Computed values

## wurtzite GaN (space group P63mc, #186), In-Ca pair (In_Ga–Ca_Ga), charge +1, spin 1, about Cs symmetry, nucleus: Ga with 4 N at 1.92 to 1.96 Å, 1.96 Å from the atom with the most spin, mean of 2 alike
r2SCAN on HSE06 geometries results
remark: the isotropic part lacks core polarization; in a test radical the isotropic part was over 25% off the all-electron value
isotropic ⁶⁹Ga hyperfine coupling a: -44.5 MHz
axial ⁶⁹Ga hyperfine coupling b (A∥ = a + 2b): 1.13 MHz